DFT results

| Formula | Space group | Case | Method | Remark | Result |
|---|---|---|---|---|---|
| bixbyite In2O3 | Ia-3, No. 206 | iridium atom occupying an indium lattice site, 6-coordinate In site, mean In–O bond length 2.18 Å, spin-only moments 1 μB (charge +1) and 0 μB (charge 0) | DD-r²SCAN | such values missed their lab check | vertical emission energy for radiative electron capture at charge state +1 0.16 eV; E_opt (vertical), electron photoionization to the conduction band from charge 0 1.66 eV |
| zincblende GaP | - | silicon atom occupying a phosphorus lattice site, M_tot = 1 μ_B at q = 0, M_tot = 0 μ_B at q = -1 | HISS | such values missed their lab check | vertical emission energy for radiative electron capture at charge state 0 1.96 eV; vertical photoionization energy for hole emission from charge state 0 0.58 eV |